DFT results

1. tetragonal Hg₄Na₂K (I4/mmm, #139): r2SCAN unscreened free-carrier plasma energy ħω_p 4.45 eV, minimum unscreened plasma energy over polarizations 3.29 eV, lowest bulk plasmon energy 2.22 eV, width of the transparent window on the high-energy side of the plasmon 0.00 eV, −ε1/ε2 at 633 nm 0.87, solar absorptance at zero transmittance 43 %
2. rhombohedral Ga₂MgSe₂S₂ (R3̄m, #166): r²SCAN+rVV10 shifted to the HSE06 gap static refractive index n(0) 2.41, optical dielectric constant 5.81, refractive index at 589 nm 2.55, optical birefringence (λ → ∞) 0.027, Δn(589 nm) 0.011, direct absorption onset at α = 1 μm⁻¹ 3.00 eV